Computed values

When LiAlGeSe4 (I-4) is calculated with diffusion Monte Carlo on cohesion (with LDA's fixed nodes), the atomisation energy per atom calculated with diffusion QMC is 3.64 eV per atom.